* (2×1)-reconstructed Si(001) slab with the remaining surface sites capped by H atoms, reaction B(CH3)3(g) → B(CH3)2* + CH3* (dissociative adsorption) at the two atoms of one dimer (bare Si and bare Si), 2.36 nm² cell: HSE06-D3(BJ)//r2SCAN+rVV10 (remark: its k-points omit Γ, so the gap may be too wide) computed electronic gap of the thin slab model with its surface states prior to the reaction step 1.55 eV, E_HOMO − E_vac of the slab before the reaction step -5.34 eV, vacuum-referenced LUMO level of the slab prior to the reaction -3.79 eV, computed thin-slab band gap with surface states for the activated complex 2.23 eV, computed gap between the highest occupied and lowest unoccupied levels of the thin slab bearing the adsorbed products (surface states included) 2.40 eV